Calculated properties

[PET-OMAD-S (machine-learned potential)] Sr3BiO (Pm-3m): longitudinal speed of sound in a polycrystal = 3.319 km/s, transverse speed of sound in a polycrystal = 1.876 km/s, elastic Debye temperature = 207.2 K
[HSE] MgY2ScO (P4/mmm): volume = 21.0 Å³ per atom
[GGA-PBEsol] ordered Cd0.5Hg0.5S (P3m1), 1/1 SL: highest zone-centre vibration of the computed cell = 290.4 cm⁻¹
[HSE] ordered Ta2CSi0.5Ge0.5 (P-6m2): lowest optical phonon at the zone centre (negative if imaginary) = 82.71 cm⁻¹
[PET-OMat-S (machine-learned potential)] MgHgZnS3 (Pmm2): bulk modulus = 57 GPa
[PET-OMAD-S (machine-learned potential)] AgCdI3 (C2/m): bulk modulus = 14 GPa
[r2SCAN+D3(BJ)] Hg4Br5ClI2 (Fmm2): volume = 34.2 Å³ per atom
[r²SCAN] Ta2TiCo9 (P-3m1): formation energy = -0.08 eV per atom
[PBEsol+DMFT] Rh3AsP (I212121), (100) plane strained biaxially by +1.6%: calculated band gap = 0.00 eV
[LDA] CsRbLi3I5 (Cm): formation energy = -1.64 eV per atom
[r²SCAN] VZn2Ga (C2/m): calculated band gap = 0.00 eV
[r²SCAN] PtCuAl (P-3m1): lattice constant a = 4.253 Å, lattice constant c = 5.219 Å, density = 11.60 g/cm³, mean distance to the nearest neighbour = 2.547 Å